Simulation summary

O-vacancy defect in an a-Ga-Sn-O film composition of Ga:Sn = 1:1 (atomic), mean over 3 sites with 2 Ga + 1 Sn around the O site by hybrid DFT (HSE06) (remark: a learned potential made the glass; probably too shallow; leaves out levels buried in the valence band; some of its traps are shallow in r2SCAN, and may ionise in a larger cell) => filled Kohn-Sham defect level relative to the conduction band minimum (charge 0) -1.52 eV